{"compound": "Si4O5(BO3)2", "space_group": "P1", "method": "HSE06", "theoretical electronic band gap [eV]": 7.77}
{"compound": "Ta-Cd compound Ta3Cd", "space_group": "C2/m", "method": "r2SCAN", "theoretical electronic band gap [eV]": 0.00}
{"compound": "Co2NiGa3", "space_group": "P-3m1", "method": "r2SCAN", "theoretical electronic band gap [eV]": 0.00}
{"compound": "LiCuZnTe2", "space_group": "P-4m2", "method": "HSE06", "theoretical electronic band gap [eV]": 1.68}
{"compound": "LiAcMo6Se6S2", "space_group": "P1", "method": "DD-RSH-CAM with spin-orbit coupling", "theoretical electronic band gap [eV]": 1.53}
{"compound": "Pt3AsTe5", "space_group": "P31m", "method": "r2SCAN", "theoretical electronic band gap [eV]": 0.00}
{"compound": "PbSiC2", "space_group": "Pna2_1", "method": "HSE06", "theoretical electronic band gap [eV]": 2.40}
{"compound": "ordered KMgAs0.5P0.5", "space_group": "Pmma", "method": "HSE06", "theoretical electronic band gap [eV]": 2.19}
{"compound": "Zr3Ni3As4 (zirconium nickel arsenide)", "space_group": "I-43d", "method": "HSE06", "theoretical electronic band gap [eV]": 1.11}
{"compound": "ZnHf2O5", "space_group": "Cmcm", "method": "HSE06", "theoretical electronic band gap [eV]": 5.69}
{"compound": "Ba2SeS", "space_group": "R-3m", "method": "HSE06", "theoretical electronic band gap [eV]": 2.92}
{"compound": "BaHfSeS2", "space_group": "Pnma", "method": "r2SCAN", "theoretical electronic band gap [eV]": 1.20}
{"compound": "ScIn2GaO6", "space_group": "R3", "method": "G0W0 with spin-orbit coupling", "theoretical electronic band gap [eV]": 4.41}
{"compound": "Hf3ZrO8", "space_group": "P-42m", "method": "G0W0 with spin-orbit coupling", "theoretical electronic band gap [eV]": 6.60}
{"compound": "Y2Cd2(OH)6Cl3F", "space_group": "P2_1/m", "method": "HSE06+D3", "theoretical electronic band gap [eV]": 4.19}
{"compound": "(H3O)Cd(HCl)BrClF", "space_group": "C2/m", "method": "r2SCAN+rVV10", "theoretical electronic band gap [eV]": 3.21}